Formula & Symmetry & Case & Method & Remark & Surface energy per unit area [J m-2] \\
\hline
As$_2$CoMn & P$\bar{3}$m1, #164 & (10$\bar{1}$0) face & r²SCAN & - & 1.14 \\
wolframite-type magnesium molybdate & - & (010) face & r²SCAN+rVV10 & - & 0.77 \\
Sc7Ga(AsO4)8 & C2/m & (111) surface & r²SCAN & - & 0.71 \\
CScTa & F$\bar{4}$3m, #216 & (311) face & r²SCAN & - & 2.20 \\
Al17P18H3 & Cm & (11-1) surface & r²SCAN & may be polar & 1.09 \\
AsLaO$_{11}$Sr$_3$Zr$_4$ & P2$_1$, #4 & (100) face & r²SCAN & - & 1.19 \\
In$_2$Na$_2$Te$_3$ & C2/m, #12 & (11$\bar{1}$) face & r²SCAN & - & 0.33 \\
Ag$_5$CuO$_8$V$_2$ & P1, #1 & (11$\bar{1}$) face & r²SCAN & may be polar & 0.50 \\
Bi$_4$Pb$_3$Pd$_3$ & I4/m, #87 & (105) face & r²SCAN+rVV10 & - & 0.69 \\
Li3TaO4 & I-43m & (310) surface & r²SCAN & - & 0.87 \\
C$_3$Mo$_2$W$_2$ & Pmn2$_1$, #31 & (010) face & r²SCAN & - & 3.10 \\
CsCuSe$_3$Th & Cmcm, #63 & (010) face & r²SCAN & - & 0.24 \\
Sr7Sn23Sb2O32 & P1 & (010) surface & r²SCAN & may be polar & 0.38 \\
BBa$_2$LuN$_2$O$_2$ & C2/m, #12 & (11$\bar{1}$) face & r²SCAN & - & 0.89 \\
LaMg$_2$Zn$_4$ & I4/mmm, #139 & (110) face & r²SCAN & - & 0.90 \\
BAsO3 & P-3 & (0001) surface & r²SCAN+rVV10 & - & 0.12 \\